formula	system	theory	remark	result
Al in place of one Ru atom 4.3 Å below the Al-terminated RuAl(100) surface	-	BEEF-vdW on rescaled rev-vdW-DF2 geometries	the same calculation in rev-vdW-DF2 missed its lab check on pure metals	substitution energy (Al taken from solid Al, Ru returned to solid Ru) 0.18 eV
substitutional Cu on the Ni site in amorphous Ni50Ta50	mean value over the sites sampled	r²SCAN	not checked against measurements; a learned potential made the glass; only 2 sites gave a value	substitution energy (against bulk Cu and bulk Ni) 0.60 eV
Cl in place of one Si atom 5.0 Å below the Ni/Si-terminated NiSi(010) surface	axes b < a < c	RPBE on rescaled rev-vdW-DF2 geometries	the same calculation in rev-vdW-DF2 missed its lab check on pure metals	substitution energy (Cl taken from gaseous HCl minus ½ H2, Si returned to solid Si) 3.57 eV
O occupying a single Al vacancy 2.7 Å below the γ-TiAl(110) surface with Al termination	planes indexed using the cell with four atoms, the oxygen atom shifts off its site when relaxed	RPBE on rescaled rev-vdW-DF2 geometries	the same calculation in rev-vdW-DF2 missed its lab check on pure metals	substitution energy (O taken from gaseous H2O minus H2, Al returned to solid Al) 0.71 eV; segregation energy (from the like site 5.5 Å deep, negative if this site is favored) -0.14 eV